DFT results

AMSET without the carriers' screening of phonons (r²SCAN's bands fitted to HSE06's, with spin-orbit coupling) run on SrNb8O14 (space group Pbam, orthorhombic), temperature: 600, bands: hse06, carriers: electrons, doping: 19 finished: electron mobility at 600 K (AMSET) = 6 cm²/Vs, electron mobility μe at 600 K along the second-highest-mobility axis (AMSET) = 4 cm²/Vs, polar optical phonon (POP) fraction of intrinsic electron scattering at 600 K = 99 %, polar optical phonon scattering rate of electrons in the pure crystal at 600 K = 228.0 per ps, electron mobility at n = 10¹⁹ cm⁻³ and 600 K (AMSET) = 6 cm²/Vs, AMSET n-type conductivity at 600 K for n = 10¹⁹ cm⁻³ = 10 S/cm
AMSET, without screening, in r²SCAN with spin-orbit coupling run on sulvanite-type Cu3VTe4 (space group P-43m), temperature: 600, carriers: electrons, doping: 19 finished: electron mobility at 600 K (AMSET) = 10 cm²/Vs, Seebeck coefficient calculated with AMSET at 600 K and an electron concentration of 10¹⁹ cm⁻³ = -623 uV/K, AMSET power factor at 600 K and optimal electron doping = 38.7 μW/(cm K²)
AMSET without the carriers' screening of phonons (r²SCAN's bands fitted to HSE06's, with spin-orbit coupling) run on kesterite Cu2ZnGeS4 (space group I-4), temperature: 600, bands: hse06, carriers: electrons, doping: 19 finished: electron mobility at 600 K (AMSET) = 148 cm²/Vs, electron mobility μe at 600 K along the second-highest-mobility axis (AMSET) = 143 cm²/Vs, polar optical phonon (POP) fraction of intrinsic electron scattering at 600 K = 92 %, polar optical phonon scattering rate of electrons in the pure crystal at 600 K = 40.9 per ps, electron mobility at n = 10¹⁹ cm⁻³ and 600 K (AMSET) = 93 cm²/Vs, AMSET n-type conductivity at 600 K for n = 10¹⁹ cm⁻³ = 148 S/cm
AMSET without the carriers' screening of phonons (r²SCAN's bands fitted to HSE06's, with spin-orbit coupling) run on beta-GaS (space group P63/mmc) finished: electron mobility at 600 K (AMSET) = 36 cm²/Vs, AMSET power factor at 600 K and optimal electron doping = 23.8 μW/(cm K²), Seebeck coefficient calculated with AMSET at 600 K and an electron concentration of 10¹⁹ cm⁻³ = -424 uV/K, maximum n-type thermoelectric figure of merit at 600 K for an assumed κL = 0.85, electron mobility μe at 600 K along the second-highest-mobility axis (AMSET) = 40 cm²/Vs, polar optical phonon scattering rate of electrons in the pure crystal at 600 K = 91.6 per ps
AMSET without the carriers' screening of phonons (r²SCAN's bands fitted to HSE06's, with spin-orbit coupling) run on Sr3AlO4F (space group I4/mcm, tetragonal) finished: electron mobility at 600 K (AMSET) = 9 cm²/Vs, AMSET power factor at 600 K and optimal electron doping = 1.2 μW/(cm K²), Seebeck coefficient calculated with AMSET at 600 K and an electron concentration of 10¹⁹ cm⁻³ = -252 uV/K, maximum n-type thermoelectric figure of merit at 600 K for an assumed κL = 0.06, electron mobility μe at 600 K along the second-highest-mobility axis (AMSET) = 8 cm²/Vs, polar optical phonon scattering rate of electrons in the pure crystal at 600 K = 477.7 per ps
AMSET without the carriers' screening of phonons (r²SCAN's bands fitted to HSE06's, with spin-orbit coupling) run on AgGa2AsSe2 (space group I-4m2, tetragonal) finished: electron mobility at 600 K (AMSET) = 398 cm²/Vs, AMSET power factor at 600 K and optimal electron doping = 7.2 μW/(cm K²), Seebeck coefficient calculated with AMSET at 600 K and an electron concentration of 10¹⁹ cm⁻³ = -134 uV/K, maximum n-type thermoelectric figure of merit at 600 K for an assumed κL = 0.34, electron mobility μe at 600 K along the second-highest-mobility axis (AMSET) = 446 cm²/Vs, polar optical phonon scattering rate of electrons in the pure crystal at 600 K = 34.8 per ps
AMSET without the carriers' screening of phonons (r²SCAN's bands fitted to HSE06's, with spin-orbit coupling) run on Rb2SiAs2 (space group Ibam, orthorhombic) finished: electron mobility at 600 K (AMSET) = 6 cm²/Vs, AMSET power factor at 600 K and optimal electron doping = 9.4 μW/(cm K²), Seebeck coefficient calculated with AMSET at 600 K and an electron concentration of 10¹⁹ cm⁻³ = -447 uV/K, maximum n-type thermoelectric figure of merit at 600 K for an assumed κL = 0.33, electron mobility μe at 600 K along the second-highest-mobility axis (AMSET) = 4 cm²/Vs, polar optical phonon scattering rate of electrons in the pure crystal at 600 K = 353.5 per ps
AMSET without the carriers' screening of phonons (r²SCAN's bands fitted to HSE06's, with spin-orbit coupling) run on NaNiIO6 (space group P312, trigonal) finished: electron mobility at 600 K (AMSET) = 1 cm²/Vs, AMSET power factor at 600 K and optimal electron doping = 2.4 μW/(cm K²), Seebeck coefficient calculated with AMSET at 600 K and an electron concentration of 10¹⁹ cm⁻³ = -560 uV/K, maximum n-type thermoelectric figure of merit at 600 K for an assumed κL = 0.14, electron mobility μe at 600 K along the second-highest-mobility axis (AMSET) = 1 cm²/Vs, polar optical phonon scattering rate of electrons in the pure crystal at 600 K = 536.7 per ps
AMSET without the carriers' screening of phonons (r²SCAN's bands fitted to HSE06's, with spin-orbit coupling) run on MgZn2Se3 (space group Cc) finished: electron mobility at 600 K (AMSET) = 104 cm²/Vs, AMSET power factor at 600 K and optimal electron doping = 3.8 μW/(cm K²), Seebeck coefficient calculated with AMSET at 600 K and an electron concentration of 10¹⁹ cm⁻³ = -172 uV/K, maximum n-type thermoelectric figure of merit at 600 K for an assumed κL = 0.19, electron mobility μe at 600 K along the second-highest-mobility axis (AMSET) = 100 cm²/Vs, polar optical phonon scattering rate of electrons in the pure crystal at 600 K = 92.7 per ps
AMSET without the carriers' screening of phonons (r²SCAN's bands fitted to HSE06's, with spin-orbit coupling) run on Sc2Se2S (space group Fddd, orthorhombic), temperature: 600, bands: hse06, carriers: electrons, doping: 19 finished: electron mobility at 600 K (AMSET) = 19 cm²/Vs, electron mobility μe at 600 K along the second-highest-mobility axis (AMSET) = 17 cm²/Vs, polar optical phonon (POP) fraction of intrinsic electron scattering at 600 K = 98 %, polar optical phonon scattering rate of electrons in the pure crystal at 600 K = 195.3 per ps, electron mobility at n = 10¹⁹ cm⁻³ and 600 K (AMSET) = 18 cm²/Vs, AMSET n-type conductivity at 600 K for n = 10¹⁹ cm⁻³ = 28 S/cm
AMSET without the carriers' screening of phonons (r²SCAN's bands fitted to HSE06's, with spin-orbit coupling) run on Ca5In2Sb6 (space group Pbam, orthorhombic) finished: electron mobility at 600 K (AMSET) = 41 cm²/Vs, AMSET power factor at 600 K and optimal electron doping = 10.6 μW/(cm K²), Seebeck coefficient calculated with AMSET at 600 K and an electron concentration of 10¹⁹ cm⁻³ = -340 uV/K, maximum n-type thermoelectric figure of merit at 600 K for an assumed κL = 0.52, electron mobility μe at 600 K along the second-highest-mobility axis (AMSET) = 45 cm²/Vs, polar optical phonon scattering rate of electrons in the pure crystal at 600 K = 89.4 per ps
AMSET without the carriers' screening of phonons (r²SCAN's bands fitted to HSE06's, with spin-orbit coupling) run on Ba3As2P (space group P-62m, hexagonal) finished: electron mobility at 600 K (AMSET) = 36 cm²/Vs, AMSET power factor at 600 K and optimal electron doping = 6.0 μW/(cm K²), Seebeck coefficient calculated with AMSET at 600 K and an electron concentration of 10¹⁹ cm⁻³ = -281 uV/K, maximum n-type thermoelectric figure of merit at 600 K for an assumed κL = 0.28, electron mobility μe at 600 K along the second-highest-mobility axis (AMSET) = 9 cm²/Vs, polar optical phonon scattering rate of electrons in the pure crystal at 600 K = 153.7 per ps
AMSET without the carriers' screening of phonons (r²SCAN's bands fitted to HSE06's, with spin-orbit coupling) run on CsNaGa2H8 (space group R-3, rhombohedral) finished: electron mobility at 600 K (AMSET) = 4 cm²/Vs, AMSET power factor at 600 K and optimal electron doping = 4.0 μW/(cm K²), Seebeck coefficient calculated with AMSET at 600 K and an electron concentration of 10¹⁹ cm⁻³ = -439 uV/K, maximum n-type thermoelectric figure of merit at 600 K for an assumed κL = 0.20, electron mobility μe at 600 K along the second-highest-mobility axis (AMSET) = 4 cm²/Vs, polar optical phonon scattering rate of electrons in the pure crystal at 600 K = 735.2 per ps
AMSET without the carriers' screening of phonons (r²SCAN's bands fitted to HSE06's, with spin-orbit coupling) run on K2CuTaSe4 (space group Fddd, orthorhombic) finished: electron mobility at 600 K (AMSET) = 1 cm²/Vs, AMSET power factor at 600 K and optimal electron doping = 1.7 μW/(cm K²), Seebeck coefficient calculated with AMSET at 600 K and an electron concentration of 10¹⁹ cm⁻³ = -530 uV/K, maximum n-type thermoelectric figure of merit at 600 K for an assumed κL = 0.10, electron mobility μe at 600 K along the second-highest-mobility axis (AMSET) = 1 cm²/Vs, polar optical phonon scattering rate of electrons in the pure crystal at 600 K = 887.4 per ps
AMSET without the carriers' screening of phonons (r²SCAN's bands fitted to HSE06's, with spin-orbit coupling) run on MgCN2 (space group R-3m, rhombohedral) finished: electron mobility at 600 K (AMSET) = 5 cm²/Vs, AMSET power factor at 600 K and optimal electron doping = 5.2 μW/(cm K²), Seebeck coefficient calculated with AMSET at 600 K and an electron concentration of 10¹⁹ cm⁻³ = -442 uV/K, maximum n-type thermoelectric figure of merit at 600 K for an assumed κL = 0.24, electron mobility μe at 600 K along the second-highest-mobility axis (AMSET) = 4 cm²/Vs, polar optical phonon scattering rate of electrons in the pure crystal at 600 K = 396.7 per ps
AMSET without the carriers' screening of phonons (r²SCAN's bands fitted to HSE06's, with spin-orbit coupling) run on SiTeS (space group P-1, triclinic), temperature: 600, bands: hse06, carriers: electrons, doping: 19 finished: electron mobility at 600 K (AMSET) = 21 cm²/Vs, electron mobility μe at 600 K along the second-highest-mobility axis (AMSET) = 25 cm²/Vs, polar optical phonon (POP) fraction of intrinsic electron scattering at 600 K = 92 %, polar optical phonon scattering rate of electrons in the pure crystal at 600 K = 80.8 per ps, electron mobility at n = 10¹⁹ cm⁻³ and 600 K (AMSET) = 12 cm²/Vs, AMSET n-type conductivity at 600 K for n = 10¹⁹ cm⁻³ = 19 S/cm
AMSET without the carriers' screening of phonons (r²SCAN's bands fitted to HSE06's, with spin-orbit coupling) run on Na2SiSe3 (space group Cmc21, orthorhombic) finished: electron mobility at 600 K (AMSET) = 8 cm²/Vs, AMSET power factor at 600 K and optimal electron doping = 3.4 μW/(cm K²), Seebeck coefficient calculated with AMSET at 600 K and an electron concentration of 10¹⁹ cm⁻³ = -363 uV/K, maximum n-type thermoelectric figure of merit at 600 K for an assumed κL = 0.18, electron mobility μe at 600 K along the second-highest-mobility axis (AMSET) = 8 cm²/Vs, polar optical phonon scattering rate of electrons in the pure crystal at 600 K = 305.5 per ps
AMSET without the carriers' screening of phonons (r²SCAN's bands fitted to HSE06's, with spin-orbit coupling) run on CuAu-ordered CuInS2 (space group P-4m2) finished: electron mobility at 600 K (AMSET) = 206 cm²/Vs, AMSET power factor at 600 K and optimal electron doping = 6.9 μW/(cm K²), Seebeck coefficient calculated with AMSET at 600 K and an electron concentration of 10¹⁹ cm⁻³ = -171 uV/K, maximum n-type thermoelectric figure of merit at 600 K for an assumed κL = 0.32, electron mobility μe at 600 K along the second-highest-mobility axis (AMSET) = 200 cm²/Vs, polar optical phonon scattering rate of electrons in the pure crystal at 600 K = 44.2 per ps
AMSET without the carriers' screening of phonons (r²SCAN's bands fitted to HSE06's, with spin-orbit coupling) run on LaSc3Se6 (space group P21/m, monoclinic) finished: electron mobility at 600 K (AMSET) = 11 cm²/Vs, AMSET power factor at 600 K and optimal electron doping = 3.7 μW/(cm K²), Seebeck coefficient calculated with AMSET at 600 K and an electron concentration of 10¹⁹ cm⁻³ = -338 uV/K, maximum n-type thermoelectric figure of merit at 600 K for an assumed κL = 0.19, electron mobility μe at 600 K along the second-highest-mobility axis (AMSET) = 8 cm²/Vs, polar optical phonon scattering rate of electrons in the pure crystal at 600 K = 211.8 per ps
AMSET, without screening, in r²SCAN with spin-orbit coupling run on BaIn2As2 (space group P2/m, monoclinic), temperature: 600, carriers: electrons, doping: 19 finished: electron mobility at 600 K (AMSET) = 198 cm²/Vs, Seebeck coefficient calculated with AMSET at 600 K and an electron concentration of 10¹⁹ cm⁻³ = -158 uV/K, AMSET power factor at 600 K and optimal electron doping = 5.7 μW/(cm K²)
AMSET without the carriers' screening of phonons (r²SCAN's bands fitted to HSE06's, with spin-orbit coupling) run on AgInTe2 (space group I-42d) finished: electron mobility at 600 K (AMSET) = 503 cm²/Vs, Seebeck coefficient calculated with AMSET at 600 K and an electron concentration of 10¹⁹ cm⁻³ = -114 uV/K, electron mobility μe at 600 K along the second-highest-mobility axis (AMSET) = 492 cm²/Vs, polar optical phonon scattering rate of electrons in the pure crystal at 600 K = 30.9 per ps, polar optical phonon (POP) fraction of intrinsic electron scattering at 600 K = 93 %, AMSET n-type conductivity at 600 K for n = 10¹⁹ cm⁻³ = 446 S/cm
AMSET, without screening, in r²SCAN with spin-orbit coupling run on Tl2HfTe3 (space group P21/m, monoclinic), temperature: 600, carriers: electrons, doping: 19 finished: electron mobility at 600 K (AMSET) = 9 cm²/Vs, Seebeck coefficient calculated with AMSET at 600 K and an electron concentration of 10¹⁹ cm⁻³ = 50 uV/K, AMSET power factor at 600 K and optimal electron doping = 6.3 μW/(cm K²)
AMSET without the carriers' screening of phonons (r²SCAN's bands fitted to HSE06's, with spin-orbit coupling) run on HgZnTe2 (space group P-4m2, tetragonal) finished: electron mobility at 600 K (AMSET) = 388 cm²/Vs, Seebeck coefficient calculated with AMSET at 600 K and an electron concentration of 10¹⁹ cm⁻³ = -95 uV/K, electron mobility μe at 600 K along the second-highest-mobility axis (AMSET) = 415 cm²/Vs, polar optical phonon scattering rate of electrons in the pure crystal at 600 K = 55.0 per ps, polar optical phonon (POP) fraction of intrinsic electron scattering at 600 K = 96 %, n-type power factor anisotropy at 600 K (AMSET, best-axis peak over worst-axis value at the same doping) = 1.2
AMSET without the carriers' screening of phonons (r²SCAN's bands fitted to HSE06's, with spin-orbit coupling) run on AgHg2AlS4 (space group I-4, tetragonal) finished: electron mobility at 600 K (AMSET) = 58 cm²/Vs, AMSET power factor at 600 K and optimal electron doping = 2.8 μW/(cm K²), Seebeck coefficient calculated with AMSET at 600 K and an electron concentration of 10¹⁹ cm⁻³ = -180 uV/K, maximum n-type thermoelectric figure of merit at 600 K for an assumed κL = 0.15, electron mobility μe at 600 K along the second-highest-mobility axis (AMSET) = 60 cm²/Vs, polar optical phonon scattering rate of electrons in the pure crystal at 600 K = 148.0 per ps